{"compound": "non-crystalline Ga-Zn oxide of metal composition Ga:Zn = 1:2", "system": "O atom (neighbours Zn at 1.93 Å (which has 4 O), Zn at 1.97 Å (4 O), Zn at 2.14 Å (5 O), Zn at 2.24 Å (4 O); 2.74 Å from the defect) at interstitial H (charge -1; as H on metal; nearest metals Zn at 1.6 Å, Zn at 1.7 Å, Zn at 2.3 Å, Zn at 2.5 Å and Ga at 2.9 Å)", "method": "HSE06 on r2SCAN geometries", "remark": "such values missed their lab check; a learned potential made the glass; usually not the lowest form at this charge; the sign means little, as η is near 1", "¹⁷O quadrupole coupling constant (C_Q) [MHz]": 2.47, "quadrupolar asymmetry": 0.88}
{"compound": "bimolecular surface reaction of Al(CH3)2 and RhCl(CO)2 adsorbates to Al(CH3)2Cl and Rh(CO)2 adsorbates on the (111) face of rhodium", "method": "harmonic transition-state theory on optB88-vdW//rev-vdW-DF2", "remark": "the same calculation in rev-vdW-DF2 missed its lab check on barriers; a ligand is bound by another atom than usual", "base-10 logarithm of the per-site reverse rate constant in s⁻¹ at 300 °C and unit coverages": 12.0}
{"compound": "an As vacancy near the interface of HfO2 on GaAs(110)", "system": "3.1 Å into the GaAs from interface 1, the upper (110) face of GaAs against HfO2, at a site bonded to 4 Ga", "method": "TASK", "remark": "one site in one model; a metastable level in HSE06; the defect moves or rebonds away from this site; not converged with the cell's size; the same calculation in HSE06 missed its lab check", "Et − Ev (-2/-3), GaAs [eV]": 0.44}
{"compound": "monoclinic InGaZnO4 (IGZO)", "space_group": "P2/m", "system": "Sn_Ga–V_Zn pair, cation-ordered cell, M = 1 μB at charge +2, M = 0 μB at charge +1", "method": "HSE", "remark": "one charge is never the lowest (negative U); the carrier changes its orbital on the way; from an extrapolated curve; such barriers missed their lab check, and real ones can be far lower", "classical hole trapping barrier from configuration-coordinate potential energy curves, defect charge +1 before capture [eV]": 0.02}
{"compound": "non-crystalline In-Ga oxide of metal composition In:Ga = 2:1", "system": "O atom (bonded to 3 In and 1 Ga; to 3 In without the defect; 3.81 Å from the defect) at an O vacancy (charge +2; the missing O was bonded to 3 In and 1 Ga; nearest metals In at 2.4 Å, Ga at 2.5 Å, In at 2.5 Å, In at 2.6 Å and Ga at 3.3 Å)", "method": "r²SCAN", "remark": "not checked against measurements; a learned potential made the glass; includes a lasting rearrangement of the glass; without the cell's charged background, about 0.2 eV higher per unit of positive charge; with the core hole its sign may differ", "initial-state O 1s core-level binding energy shift relative to the O average in the defect-free film [eV]": -0.10, "O 1s binding energy shift without final-state effects, relative to the same atom in the absence of the defect [eV]": 0.36}
{"compound": "clean (100)-oriented TiN surface", "system": "Al atom (in AlCl2; bonded to 2 Cl, and to N and Ti of the surface) of the adsorbed product of the step AlCl3 → AlCl2* + Cl*, θ = 0.86 nm⁻²", "method": "PBEsol ΔSCF on r2SCAN+rVV10 geometries", "remark": "not checked against measurements; the product may have lower forms", "shift in Al 2p3/2 core ionisation energy (binding energy plus adsorbate-free surface work function) relative to aluminum attached to 3 Cl in AlCl3 gas [eV]": -6.06}
{"compound": "w-aluminum nitride", "system": "C_N–V_Al pair, N↑ − N↓ equivalent to 0 μB at q = +2 and 1 μB at q = +1", "method": "HISS", "remark": "it has rearranged away from the named sites; the same atoms are lower as another defect; one charge is never the lowest (negative U); an unsure charge correction; such values missed their lab check", "E_rel (q = +2, from the q = +1 geometry) [eV]": 1.32, "dimensionless Huang–Rhys coupling constant S for the defect relaxing in charge state +2 from its charge +1 geometry": 17, "accepting-mode phonon energy ħΩ for charge state +2, along the +2/+1 configuration coordinate [meV]": 75, "E_rel (q = +1, from the q = +2 geometry) [eV]": 1.24, "dimensionless Huang–Rhys coupling constant S for the defect relaxing in charge state +1 from its charge +2 geometry": 16, "accepting-mode phonon energy ħΩ for charge state +1, along the +2/+1 configuration coordinate [meV]": 71}
{"compound": "amorphous In-Ga-Zn oxide (In:Ga:Zn = 1:1:2)", "system": "O atom (bonded to 1 In and 2 Zn; 2.64 Å from the defect) at interstitial H (charge -1; as H on metal; nearest metals Ga at 1.7 Å, In at 1.9 Å, Zn at 2.8 Å, Zn at 2.9 Å and Zn at 3.2 Å)", "method": "HSE06 on r2SCAN geometries", "remark": "such values missed their lab check; a learned potential made the glass; usually not the lowest form at this charge", "¹⁷O quadrupole coupling constant (C_Q) [MHz]": 4.42}
{"compound": "MoO2F2* → MoOF2* + O* on Mo(110) precovered with 14.3 Zn/nm²", "system": "supercell area of 1.12 nm²", "method": "optB88-vdW//rev-vdW-DF2", "remark": "the same calculation in rev-vdW-DF2 missed its lab check on clean surfaces' barriers; the barrier may be too high, as the path starts above the reactants' lowest state; the clean surface was searched harder than the layer", "ETS(covered) − ETS(clean), both relative to the gas phase [eV]": 4.10}
{"compound": "one V atom on suspended single-layer 1H-WSe2 with a vacancy cluster of one W plus its six nearest-neighbour Se atoms", "system": "where the adatom comes to rest", "method": "r2SCAN+rVV10", "Bader charge of V [e]": 1.03, "Hirshfeld magnetic moment of V [μB]": 1.30, "spin moment of the whole cell (N↑ − N↓) [μB]": 1, "r_min(V–Se) [Å]": 2.39, "r_min(V–W) [Å]": 2.52}
{"compound": "α-alumina", "system": "La_Al–V_O pair, global-minimum configuration found for each charge state", "method": "HSE", "remark": "not checked against measurements", "formation energy change ΔE_form of the defect in charge state 0 for a -1.5% hydrostatic change in cell volume [meV]": 345, "formation energy change ΔE_form of the defect in charge state 0 for a +1.5% hydrostatic change in cell volume [meV]": -343, "change in defect formation energy at -2% biaxial strain in the (001) plane for charge state 0 [meV]": 982, "change in defect formation energy at +2% biaxial strain in the (001) plane for charge state 0 [meV]": -967, "ΔE_form (-1% strain, uniaxial stress ∥ [100], q = 0, most stable orientation) [meV]": 165, "ΔE_form (+1% strain, uniaxial stress ∥ [100], q = 0, most stable orientation) [meV]": -176}
{"compound": "a-In2O3", "system": "In atom (bonded to 5 O and 1 H; to 6 O without the defect; 2.13 Å from the defect) at an O vacancy holding one H (charge +1; as H on metal; the missing O was bonded to 4 In; nearest metals In at 2.0 Å, In at 2.3 Å, In at 2.4 Å, In at 2.8 Å and In at 4.0 Å)", "method": "HSE06 on r2SCAN geometries", "remark": "such values missed their lab check, which had only other elements; a learned potential made the glass", "¹¹⁵In C_Q [MHz]": -248}
{"compound": "hydroxylated monoclinic ZrO2(001) slab carrying 7.5 bridging OH groups per square nanometer", "system": "loss peak (mostly the O-H stretch of OH bonded to two Zr) in the infrared difference spectrum (after less before, reacting groups only, field normal to the surface, 20 cm-1 line width) of the step O-H* + MoO2Cl2 → O-MoO2Cl* + HCl, 1.1 nm² surface cell", "method": "r2SCAN+rVV10", "remark": "such values missed their lab check in r2SCAN+rVV10; the product may have lower forms", "harmonic normal-mode frequency [1/cm]": 3810}
{"compound": "4H-silicon carbide", "system": "P_C–Si_C pair, 4H structure, net charge +1, Cs-symmetric geometry", "method": "HSE06 at r2SCAN's lattice", "interatomic distance d_Si–Si from the defect Si, averaged over 4 adjacent Si atoms [Å]": 2.147}
{"compound": "polar orthorhombic (Pca21) ZrO2 with Nd on 6.25% of the cation sites and compensating vacancies on 1.56% of the O sites", "system": "(111) film at -2% biaxial strain, one quasi-random Zr30Nd2O63 cell, uniform polarization reversal through the tetragonal structure", "method": "r2SCAN+rVV10", "mean anion displacement relative to the cations [Å]": 0.506, "Z* of an anion averaged over its travel [e]": -1.98}
{"compound": "the gas-phase dissociative electron attachment e⁻ + AlMe2(iPr-amd) → AlMe2⁻ + iPr-amd", "system": "iPr-amd: N,N'-diisopropylacetamidinato", "method": "r2SCAN-D4//ωB97X-D3(BJ)", "remark": "not checked against measurements", "thermochemical onset at 0 K [eV]": 4.27}
{"compound": "zinc blende ZnS", "space_group": "F-43m", "system": "migration of the Cr interstitial, path: the lowest for long-range travel, charge +1", "method": "GGA-PBEsol", "remark": "not checked against measurements", "ΔP_min, lowest principal value of the transition-state elastic dipole tensor less the orientational average of the ground-state one (P > 0 for expansion) [eV]": 0.1, "intermediate principal value of the saddle-point elastic dipole tensor relative to the orientation-averaged ground state (positive = expansive) [eV]": 3.4, "ΔP_max, largest principal elastic dipole of the transition state after subtracting the orientation-averaged ground-state dipole (positive for dilatation of the crystal) [eV]": 3.4}
{"compound": "reaction SiF3-Si(OH)3 + HF (Si-Si cleavage, aqueous, Si cluster model)", "system": "microsolvated by 3 extra waters, 1 mol/L etchant, associative route", "method": "ωB97M-V/C-PCM//B3LYP-D4", "remark": "this method missed its lab check", "Gibbs free energy of association of the separated reactants into the reactant complex at 25 °C [kJ/mol]": 22.3, "Gibbs energy of the first transition state relative to the separated reactants (Si-F forms, Si-O forms and H transfer, 25 °C) [kJ/mol]": 53.8, "Gibbs free energy of the first intermediate (adduct) relative to the separated reactants at 25 °C [kJ/mol]": 32.7, "Gibbs free energy of TS2 (Si–Si cleavage and H transfer) relative to the separated reactants at 25 °C [kJ/mol]": 85.8, "Gibbs free energy of the second intermediate (bond cleaved, new group on the central atom) relative to the separated reactants at 25 °C [kJ/mol]": 69.4, "relative Gibbs energy of the post-reaction complex (25 °C, separated reactants as zero) [kJ/mol]": -111.7}
{"compound": "aqueous-phase Si-Si bond-breaking reaction of HF with SiF3-Si(SiH3)(GeH3)2 (a model compound for SiGe)", "system": "microsolvated by 3 extra waters, 1 mol/L etchant, associative route", "method": "ωB97M-V/C-PCM//B3LYP-D4", "remark": "this method missed its lab check", "Gibbs free energy of association of the separated reactants into the reactant complex at 25 °C [kJ/mol]": 39.9, "Gibbs free energy of the first intermediate (adduct) relative to the separated reactants at 25 °C [kJ/mol]": 26.3, "Gibbs free energy ΔG at 25 °C of the second transition state, in which the Si–Si bond breaks, referenced to infinitely separated reactants [kJ/mol]": 94.2, "Gibbs free energy of the second intermediate (bond cleaved, new group on the central atom) relative to the separated reactants at 25 °C [kJ/mol]": 77.3, "ΔG(TS3) vs. separated reactants (Si–O formation, H transfer, 25 °C) [kJ/mol]": 75.8, "relative Gibbs energy of the post-reaction complex (25 °C, separated reactants as zero) [kJ/mol]": -63.0}
{"compound": "non-crystalline In-Ga oxide of metal composition In:Ga = 1:1", "system": "O atom (bonded to 2 Ga at 1.77 to 1.79 Å), non-defective cell, melt-quench realization 8", "method": "r²SCAN", "remark": "such values missed their lab check; a learned potential made the glass", "¹⁷O quadrupole coupling constant (C_Q) [MHz]": -5.49, "quadrupolar asymmetry": 0.62}
{"compound": "m-hafnium oxide", "system": "Fe_i, N↑ − N↓ equivalent to 4 μB at q = +2 and 3 μB at q = +1", "method": "HISS", "remark": "such values missed their lab check", "full width at half maximum of the emission band at 0 K for electron capture at charge +2 [eV]": 0.52}
{"compound": "the reaction Hf(cyclo[CCHCHCHCH])Cp(NH)Cl* → Hf(cyclo[CCHCHCHCH])(NH)Cl* + (Cp)* on Hf/N-terminated HfN(100)", "method": "rev-vdW-DF2", "remark": "this method missed its lab check", "activation energy from the adsorbed reactant [eV]": 1.48}
{"compound": "low-cristobalite SiO2(101) carrying 4.9 single (Q³) SiOH groups per 100 Å²", "system": "reaction O-Si(OEt)3* + H2O2 → O-Si(OEt)2(OOH)* + EtOH (co-reactant's ligand exchange; following O-H* + Si(OEt)4 → O-Si(OEt)3* + EtOH; the grafted Si is bonded to one O of the surface), cell area 1.63 nm²", "method": "transition-state theory on RPBE//r2SCAN+rVV10", "remark": "r2SCAN+rVV10 missed its lab check on barriers; a lower path may exist; this method's largest rise lies between other states", "log_10 r for barrier crossing from the gas phase (r in s⁻¹ per unoccupied site, p = 1 Torr, T = 100 °C)": -14.6, "log_10 r for barrier crossing from the gas phase (r in s⁻¹ per unoccupied site, p = 1 Torr, T = 200 °C)": -11.3, "log_10 r for barrier crossing from the gas phase (r in s⁻¹ per unoccupied site, p = 1 Torr, T = 300 °C)": -9.1, "log_10 r for barrier crossing from the gas phase (r in s⁻¹ per unoccupied site, p = 1 Torr, T = 400 °C)": -7.6}
{"compound": "gas-phase formation of GeCl3OOH and HCl from GeCl4 and H2O2 by protonolysis", "method": "transition-state theory with Eckart tunneling on ωB97M-V//ωB97X-D3(BJ)", "remark": "this method missed its lab check on rates", "log10(k∞/k_coll) at 100 °C": -17.7, "log10(k∞/k_coll) at 200 °C": -14.9, "log10(k∞/k_coll) at 300 °C": -13.0, "log10(k∞/k_coll) at 400 °C": -11.7}